DFT results

| formula | symmetry | case | functional | remark | result |
|---|---|---|---|---|---|
| carbon | Fd-3m | niobium substitutional, 1×10²⁰ cm⁻³ defects in the +1 charge state, Nb displaced from the lattice site on relaxation, without phonon–carrier scattering | HSE06 (partly with r2SCAN force constants) + T-matrix and Boltzmann transport | the same calculation in r2SCAN missed its lab check on dopants that give free carriers; from a small supercell, whose images affect the defect strongly | mean phonon-defect scattering rate (4 THz) 3.7 ns⁻¹; mean phonon-defect scattering rate (6 THz) 70 ns⁻¹; mean phonon-defect scattering rate (8 THz) 780 ns⁻¹; mean phonon-defect scattering rate (12 THz) 100 ns⁻¹; mean phonon-defect scattering rate (16 THz) 150 ns⁻¹; mean phonon-defect scattering rate (24 THz) 160 ns⁻¹ |
| O vacancy in an m-HfO2(010) stack contacted on both sides by Mo(110) electrodes | - | in m-HfO2, 7.1 Å from the outermost atomic plane of the electrode at interface 2, coordinated by 3 Hf, 9.4×10¹³ cm⁻² | DFT (r2SCAN) | one site in one model | charge state at the electrode's Fermi level 0.00 e; number of Bader electrons that the electrode gains from the defect 0.01; shortest distance across the vacancy, Hf-Hf 3.30 Å |
| amorphous 1:3:2 indium-gallium-zinc oxide | - | O atom (bonded to 1 In, 1 Ga and 1 Zn; 2.73 Å from the defect) at interstitial H (charge -1; as a hydroxyl; nearest metals Ga at 2.3 Å, Zn at 2.6 Å, Ga at 2.7 Å, Zn at 2.9 Å and Zn at 3.3 Å) | DFT (r2SCAN) | such values missed their lab check; a learned potential made the glass; metals trap two of the electrons, and in HSE06 such forms are almost never as stable as charge +1 | quadrupole coupling C_Q of ¹⁷O 4.04 MHz; field-gradient asymmetry η 0.30 |
| Al3Ru2 | I4/mmm | nickel dopant on a ruthenium site | DFT (r2SCAN) | - | relaxation volume (245-site supercell) -2.4 Å³; distance from the defect atom to the nearest Al atom 2.52 Å |
| wurtzite GaN | P63mc | Ge on Ga's site next to a vacancy of Ga, charge +1, spin 3/2, about C1 symmetry, nucleus: Ga with 4 N at 1.93 to 1.94 Å, 3.89 Å from the atom with the most spin, mean of 3 alike | DD-PBE0 on HSE06 geometries | the ground state is unsure | quadrupole coupling eQVzz/h of ⁶⁹Ga 11.1 MHz; net spin on the atom (in its Voronoi cell) -0.004 electrons |
| hydroxylated m-HfO2(-111) with terminal and bridging OH coverages of 2.3 and 2.3 nm⁻² | - | Cl atom (in Cl4Ta; bonded to Ta, and to Hf of the surface; Cl-Ta 2.44 Å, Cl-surface Hf 2.81 Å) of the adsorbed product of the step O-H* + TaCl5 → O-TaCl4* + HCl, coverage = 0.76/nm2 | r2SCAN+rVV10 | the product may have lower forms | height above the adsorbate-free surface's top heavy atom 0.9 Å |
| gaseous Al(CF3)Cl2 | - | name: dichloro(trifluoromethyl)aluminium | r2SCAN-D4//ωB97X-D3(BJ) | not checked against measurements | vertical electron affinity 0.36 eV; adiabatic electron affinity 1.75 eV; anion vertical detachment energy 2.85 eV |
| wurtzite-structure GaN with 33.3% of its cation sites occupied by Y | - | film orientation (0001), -2% biaxial strain, single quasi-random Ga32Y16N48 supercell, lowest unconstrained path located for switching 48 formula units | DFT (PBEsol) | not checked against measurements | switching barrier 50.3 meV per formula unit |
| bare W(110) vs. amorphous Si3N4, NH2 and NH densities 4.3 and 4.3 nm⁻² | - | initial uptake of dicarbonyl(methylcyclopentadienyl)(nitrosyl)molybdenum after the inhibitor (dimethylamino)trimethylsilane (100 Pa; a layer with a one-molecule gap in each cell wherever it stays), partial pressure of the precursor: 10 Pa | transition-state theory on optB88-vdW//r2SCAN+rVV10 (no better than guessing on published processes) | r2SCAN+rVV10 missed its lab check on sticking probabilities; first steps on ideal surfaces, not a film's selectivity; one patch of a glass that a learned potential made; the slab has a lower form; this approach missed its lab check on selectivity; uptake on W(110) may be too high | log10 of the uptake rate on W(110) over that on Si3N4 (150 °C) 9.8; log10 of the uptake rate on W(110) over that on Si3N4 (250 °C) 9.0; log10 of the uptake rate on W(110) over that on Si3N4 (350 °C) 8.4 |
| bare W(110) | - | 0.85 nm² cell | r2SCAN+rVV10 | - | work function 4.93 eV |
| reaction Ti(CH3CH(CH3)O)2N* → Ti(CH3CH(CH3)O)2* + N* on N/Ti-terminated TiN(100) | - | - | r2SCAN+rVV10//rev-vdW-DF2 | the same calculation in rev-vdW-DF2 missed its lab check | activation barrier from the adsorbed reactant 2.90 eV |
| Cu(110) + 1.4 F/nm² (adsorbed on the bare surface) | - | 0.72 nm^2 surface supercell | r2SCAN+rVV10 | - | mean Bader charge before the modification (surface Cu bonded to 1 F of the added atoms) 0.00 e; mean Bader charge after the modification (surface Cu bonded to 1 F of the added atoms) 0.28 e; mean length of the intact back bonds to Cu before the modification (surface Cu bonded to 1 F of the added atoms) 2.474 Å; mean length of the intact back bonds to Cu after the modification (surface Cu bonded to 1 F of the added atoms) 2.519 Å |
| β-Si3N4(0001) with 6.0 OH and 6.0 NH per nm², carrying the product of Ru(dmbd)(CO)3 → Ru(dmbd)(CO)2* + CO | - | reaction Ru(dmbd)(CO)2* + H2 → RuH(CO)2(dmbd·H)*, 1.50 nm² cell | optB88-vdW//r2SCAN+rVV10 | not checked against measurements; the slab has a lower form | reaction energy (from the separated reactants to the adsorbed products, with the surface annealed) -0.52 eV |
| gaseous SiCl3(NH3) | - | name: amminetrichlorosilicon | PBE0-D3(BJ)//ωB97X-D3(BJ) | not checked against measurements | vertical ionization energy 7.91 eV; adiabatic ionization energy 5.39 eV; vertical electron affinity 1.14 eV; adiabatic electron affinity (the anion is in loosely held pieces) 2.71 eV; anion vertical detachment energy (the anion is in loosely held pieces) 3.88 eV |
| the reaction MoOF4* → MoOF3* + F* on Mo(110) | - | - | optB88-vdW//rev-vdW-DF2 | the same calculation in rev-vdW-DF2 missed its lab check; it probably has a faster way to split | activation barrier from the adsorbed reactant 0.17 eV; energy of the transition state relative to the gas-phase reactant -3.53 eV |
| amorphous SiO2 with 4.1 OH per nm² | - | MoO2Cl2 adsorbed on a full inhibitor layer of butyltrihydroxysilane (bound by Si(nBu)(OH)3 + H* → SiC4H11O2* + H2O; 2.8 per nm²), 1.45 nm² cell | transition-state theory on rev-vdW-DF2//r2SCAN+rVV10 | not checked against measurements; one patch of a glass that a learned potential made; the slab has a lower form; with estimated vibrations | Arrhenius activation energy of molecular desorption (400 °C) 0.78 eV; log10 of the rate constant of molecular desorption in s⁻¹ (250 °C) 10.5; log10 of the rate constant of molecular desorption in s⁻¹ (400 °C) 12.2; log10 of the rate constant of molecular desorption in s⁻¹ (550 °C) 13.2 |
| amorphous InGaZnO4 | - | Ga atom (neighbours O at 1.83, 1.85 and 1.90 Å; H at 1.58 Å; nearest metal Ga at 3.09 Å; 1.58 Å from the defect) at an O vacancy holding one H (charge +1; as H on metal; the missing O was bonded to 1 In and 3 Ga; nearest metals Ga at 2.0 Å, Ga at 2.3 Å, Ga at 2.4 Å, In at 2.5 Å and Ga at 3.7 Å) | LAK on r2SCAN geometries | such values missed their lab check; a learned potential made the glass; the sign means little, as η is near 1 | quadrupole coupling C_Q of ⁷¹Ga -14.5 MHz; field-gradient asymmetry η 0.97 |
| bare RuAl(110) | - | Si atom (in SiH2; bonded to 2 H, and to 2 Ru of the surface) of reacted SiH4 (split into SiH2 (on Ru) and 2 × H (on Ru)), coverage 1.00 per nm² | r2SCAN+rVV10 | other products may be lower | bond length Si-H 1.50 Å; shortest bond length Si-Ru (to the surface) 2.39 Å; longest bond length Si-Ru (to the surface) 2.40 Å; height above the adsorbate-free surface's top heavy atom 2.0 Å |
| regular In-O bond near the a-Al2O3/a-InGaZnO4 interface | - | 3.3 Å into the amorphous InGaZnO4 from interface 2, total charge 0, reaction: In-O + H2 → In-H + H-O | RPBE | one path at one site in one model; may include a change elsewhere in the stack; the products have a lower arrangement; not checked against measurements | energy of the final state relative to the neutral site alone and H2 in the gas 1.58 eV |
| the reaction NH3* → NH2* + H* on Ir(111) precovered with 7.8 F per nm² | - | 1.03 nm² cell | RPBE//rev-vdW-DF2 | any barrier to entering the layer is left out | energy of the transition state relative to the gas-phase reactant 0.18 eV |
| clean Ru(0001) surface | - | reaction [C4H9S]* + RuCp2 → C5H5* + [C4H9S]Ru(C5H5) (RuCp2 = bis(cyclopentadienyl)ruthenium) at a full inhibitor layer of butanethiol (bound by BuSH → C4H9S* + ½ H2; 5.7 per nm²), less one molecule per cell,, cell footprint 1.57 nm², gas pressure set to 10 Pa | transition-state theory on optB88-vdW//r2SCAN+rVV10 | not checked against measurements; from a constrained structure, not a true saddle; includes a rearrangement of the surface; the final products' energy is unknown; the top may be a constrained point on the way into the layer; with estimated vibrations | log10 of the net rate per site in s⁻¹, ignoring competing reactions (150 °C) -23.3; log10 of the net rate per site in s⁻¹, ignoring competing reactions (250 °C) -19.0; log10 of the net rate per site in s⁻¹, ignoring competing reactions (350 °C) -15.9 |
| amorphous In-Zn oxide (In:Zn = 1:1) | - | O atom (neighbours Zn at 1.94 Å (which has 4 O), Zn at 1.97 Å (4 O), In at 2.13 Å (6 O); 2.43 Å from the defect) at an O vacancy (charge +2; the missing O was bonded to 4 In; nearest metals In at 2.1 Å, In at 2.3 Å, In at 2.3 Å, In at 2.6 Å and Zn at 3.0 Å) | HSE06 on r2SCAN geometries | such values missed their lab check; a learned potential made the glass | quadrupole coupling C_Q of ¹⁷O 3.95 MHz; field-gradient asymmetry η 0.76 |
| bilayer of a-Al2O3 on top of a-InGa3Zn2O8 | - | Ga atom (bonded to 5 O at 1.86 to 2.09 Å; 5.3 Å into the amorphous InGa3Zn2O8 from the interface) in a stack | r2SCAN ΔSCF on HSE06 geometries | atoms' shifts narrowly missed their lab check; one small model of the interface | core-level Ga 2p binding-energy shift (relative to the mean line inside the amorphous InGa3Zn2O8) -0.20 eV |
| substitutional Ga (Si site, 2.6 Å deep) in Si-terminated RhSi(011) (MnP prototype) | - | indexed with b < a < c | BEEF-vdW on rescaled rev-vdW-DF2 geometries | the same calculation in rev-vdW-DF2 missed its lab check on pure metals | substitution energy (Ga taken from gaseous GaH3 minus 3/2 H2, Si returned to solid Si) -0.70 eV; segregation energy (from the like site 4.2 Å deep, negative if this site is favored) -0.03 eV |
| reaction of the GaN model cluster Ga(OH)2(H2O)-NHGa(OH)2(H2O) with two molecules of HF in water that breaks the Ga–N bond | - | explicit solvation by 3 extra waters, 1 molar etchant in preassociated form, bond from metal to entering group formed first | PBE0-D3(BJ)/SMD//B3LYP-D4 | this method missed its lab check; includes the metal's uptake of water; the metal may hold too few waters; forms with a further bridge, which can be much lower, were left out | Gibbs energy of the reactant complex relative to the separated reactants (25 °C) -24.7 kJ/mol; Gibbs energy of the first transition state relative to the separated reactants (Ga-F forms and H transfer, 25 °C) -11.4 kJ/mol; Gibbs energy of the first intermediate relative to the separated reactants (with the bond whole and a new group other than water on the metal, 25 °C) -42.5 kJ/mol; Gibbs energy of the second transition state relative to the separated reactants (Ga-F forms, 25 °C) -0.5 kJ/mol; Gibbs energy of the second intermediate relative to the separated reactants (with the bond whole and a new group other than water on the metal, 25 °C) -47.7 kJ/mol; Gibbs energy of the product complex relative to the separated reactants (25 °C) -65.1 kJ/mol |
| bare Si(100), with buckled dimers (p(2×2)) | - | surface Si atom (bonded to 3 Si, and to O of the adsorbate; 0.5 Å below the adsorbate-free surface's top heavy atom; one of 2 alike) beside intact adsorbed Ti(OMe)4, coverage 0.85 per nm² | r2SCAN ΔSCF on r2SCAN+rVV10 geometries | its lab check passed, but had no case like this | core-level Si 2p3/2 binding energy (from the vacuum level of the adsorbate-free surface, calibrated to one measured line) 105.06 eV; core-level Si 2p3/2 binding-energy shift (relative to the substrate's own line) 0.82 eV; initial-state part of the Si 2p3/2 shift (relative to the substrate's own line) 0.65 eV; final-state (screening) part of the Si 2p3/2 shift (relative to the substrate's own line) 0.17 eV |
| the gas-phase reaction As(OMe)3 + H2O → As(OH)(OMe)2 + MeOH | - | - | transition-state theory on r2SCAN-D4//PBE0-D3(BJ) | not checked against measurements; the barrier from the reactants' complex may be much higher | log10 of the rate per molecule in s⁻¹ under 100 Pa of the co-reactant (200 °C) -7.6; log10 of the rate per molecule in s⁻¹ under 100 Pa of the co-reactant (300 °C) -5.9; log10 of the rate per molecule in s⁻¹ under 100 Pa of the co-reactant (400 °C) -4.7 |
| gas-phase dissociative ionization e⁻ + Ir(acac)3 → Ir(acac)2 + acac⁺ (rearranged) + 2 e⁻ | - | acac: acetylacetonato | ωB97M-V//ωB97X-D3(BJ) | not checked against measurements | thermochemical threshold energy at 0 K 11.62 eV |
| initially clean AlN(10-10) with 4.3 adsorbed HCl molecules per nm² | - | 0.93 nm^2 surface supercell | r2SCAN+rVV10 | - | mean Bader charge (added H bonded to 1 N) 0.41 e; mean H-N bond length (added H bonded to 1 N) 1.026 Å |
| gaseous Si(OMe)3(O2CH)⁻ | - | doublet, anion of: (formato)trimethoxysilane | ωB97X-D3(BJ) | the ion is at best metastable | shortest Si-O distance (center to ligand) 1.678 Å; longest Si-O distance (center to ligand) 1.837 Å; smallest O-Si-O angle 74 degrees; largest O-Si-O angle 167 degrees |
| Al3Sc | Pm-3m | Zr on Al's site at the superlattice intrinsic stacking fault on (111), with a shift of 1/3[-1-12] | PBEsol on r2SCAN geometries | not checked against measurements | segregation energy (on the site nearest the fault plane, negative if bound) -0.143 eV; segregation energy (on the lowest site near the fault, negative if bound) -0.211 eV |
| gaseous Si(OH)2(OMe)2⁺ | - | doublet, cation of: dihydroxydimethoxysilane | ωB97X-D3(BJ) | - | lowest Hirshfeld spin population on one methoxo ligand 0.15; highest Hirshfeld spin population on one methoxo ligand 0.83 |